Calculated properties

When ordered CuAlSe0.5S0.5Te (space group #5) (ε_[010] = +3%, uniaxial) is calculated with Hartree-Fock, the calculated minimum vertical band gap is 7.749 eV.

We ran HSE06 on AgSr2Br5 (space group C2/c) and found that its calculated minimum vertical band gap is 3.567 eV.